DFT results

When the reaction NiCp2 → C10H9Ni* + H* (by C-H scission; NiCp2 = bis(cyclopentadienyl)nickel) at a full inhibitor layer of (dimethylamino)trimethylsilane (bound by SiMe3(NMe2) → SiC5H14N* + ½ H2; 1.9 per nm²) on clean Ru(0001) surface (slab cell with a surface area of 1.57 nm²) is calculated with r2SCAN+rVV10 (remark: the inhibitors move aside, over an unknown barrier), the reacting C–H bond distance at the saddle point is 1.59 Å, the reacting H–Ru bond distance at the saddle point is 1.63 Å and the reacting C–Ru bond distance at the saddle point is 2.07 Å.